HSE gives Sr2Ca2IrO6 (space group C2) a theoretical minimum vertical gap between the valence and conduction bands of 1.28 eV.